Na4MgSi2Se6 (space group C2) was studied in r2SCAN meta-GGA, where its bulk modulus equals 31 GPa.
CsTl4Sb2 (space group Cmmm) was studied in r2SCAN+rVV10, where its signed spin polarisation of the current (majority +, minority −) equals 0.00 %, its root-mean-square Fermi speed ⟨v_F²⟩^(1/2) equals 6.16 10⁵ m/s, its smallest unscreened plasma frequency for any polarisation direction equals 2.50 eV, its product of bulk resistivity and electron mean free path equals 38.6 10⁻¹⁶ Ω m², its best-axis resistivity scaling figure of merit ρ<sub>0</sub> × λ equals 33.5 10⁻¹⁶ Ω m² and its worst-axis ρλ product equals 50.7 10⁻¹⁶ Ω m².
Within r2SCAN meta-GGA, Fe<sub>4</sub>Co<sub>3</sub>Ge (space group R-3m) is found to have a mass density of 8.33 g/cm³, a ΔE vs. competing phases of 219 meV per atom, a crystal binding energy relative to isolated atoms of 4.55 eV atom⁻¹ and a density of states at the Fermi level of 0.86 per eV per atom.
KSrNb<sub>2</sub>O<sub>6</sub>F (space group Imma) was studied in r2SCAN meta-GGA, where its computed VBM–CBM gap equals 3.36 eV.
DyRuB<sub>2</sub> (space group Pnma) was studied in r2SCAN meta-GGA, where its modulus of rigidity equals 116 GPa and its E equals 291 GPa.
K<sub>2</sub>TiSi<sub>3</sub>O<sub>9</sub> (space group R3) was studied in r2SCAN meta-GGA, where its ΔH<sub>f</sub> equals -2.96 eV atom⁻¹. As measured, K2TiSi3O9 (wadeite, P63/m) has a formation enthalpy of -4395.1 kJ/mol (298 K, drop-solution calorimetry).
Within r2SCAN meta-GGA, ScHf<sub>2</sub>N<sub>3</sub> (space group C2/m) is found to have an average volume per atom of 11.5 Å^3/atom.
TiSe<sub>5</sub> (space group Cmcm) was studied in r2SCAN+rVV10, where its average volume per atom equals 24.4 Å^3/atom.
Within r2SCAN+rVV10, ordered BeTe<sub>0.75</sub>Se<sub>0.25</sub> (space group P-4m2) is found to have an average volume per atom of 21.0 Å^3/atom.
RbIn3S5 (space group P2/m) was studied in r2SCAN+rVV10, where its mass density equals 4.44 g/cm³, its ΔE vs. competing phases equals -7 meV per atom and its crystal binding energy relative to isolated atoms equals 3.66 eV atom⁻¹.
Ti3CN2 (space group C2/m) was studied in r2SCAN meta-GGA, where its mass density equals 5.25 g/cm³, its ΔE vs. competing phases equals -1 meV per atom, its crystal binding energy relative to isolated atoms equals 6.86 eV atom⁻¹ and its density of states at the Fermi level equals 0.33 per eV per atom.
rutile SnO<sub>2</sub> was studied in r2SCAN with the gap of HSE06, with independent particles, where its highest principal refractive index n<sub>max</sub> (λ → ∞) equals 1.98 and its oscillator energy in the single-oscillator model of refractive index dispersion equals 10.0 eV.
Pr<sub>4</sub>AgTe<sub>3</sub> (space group Cmmm) was studied in r2SCAN+rVV10 (remark: 4f levels left out), where its computed VBM–CBM gap equals 0.00 eV.
Within r2SCAN+U, CdMnSnO<sub>4</sub> (space group Imma) is found to have a bulk modulus of 141 GPa.
Within r2SCAN meta-GGA, Cu<sub>2</sub>GaBS<sub>4</sub> (space group I-42m) is found to have a ΔH<sub>f</sub> of -0.54 eV atom⁻¹.
Within r2SCAN with the gap of G0W0 from r2SCAN, with independent particles, ordered CdTe<sub>0.125</sub>Se<sub>0.875</sub> (space group F-43m) (gap: G0W0, wavelength: 1550, height: 310) is found to have a maximum principal index of refraction at λ = 1550 nm of 2.52.